We ran HSE06 on Sc on Si's site in ZrSiO4 (I41/amd) (remark: this charge state isn't settled) and found that its closest scandium–oxygen distance, charge state +3 is 1.89 angstrom, its magnitude of the Sc displacement from its lattice site for defect charge +3 is 1.72 angstrom, its closest scandium–oxygen distance, charge state +2 is 1.89 angstrom, its magnitude of the Sc displacement from its lattice site for defect charge +2 is 1.41 angstrom, its closest scandium–oxygen distance, charge state -1 is 1.89 angstrom and its magnitude of the Sc displacement from its lattice site for defect charge -1 is 0.00 angstrom.

When Sc at the W position in monoclinic WO3 (P21/c) is calculated with DD-RSH-CAM (remark: this charge state isn't settled), the closest scandium–oxygen distance, charge state +3 is 1.86 angstrom, the magnitude of the Sc displacement from its lattice site for defect charge +3 is 0.74 angstrom, the closest scandium–oxygen distance, charge state +2 is 1.89 angstrom, the magnitude of the Sc displacement from its lattice site for defect charge +2 is 0.75 angstrom, the closest scandium–oxygen distance, charge state +1 is 1.93 angstrom and the magnitude of the Sc displacement from its lattice site for defect charge +1 is 0.56 angstrom.